α-cristobalite SiO2(101) with 4.9 single silanols per nm², band of the antisymmetric deformation of CH3 bonded to O (6 modes per cell) at the reacting site before the step O-Hf(OMe)3* + H2S → O-Hf(OMe)2(SH)* + MeOH (earlier: Hf(OMe)4 monomer binds at O-H and loses OMe as MeOH), 1.6 nm² cell by r2SCAN+rVV10 (remark: such values missed their lab check in r2SCAN+rVV10) → lowest harmonic frequency in the band 1485 cm⁻¹, highest harmonic frequency in the band 1490 cm⁻¹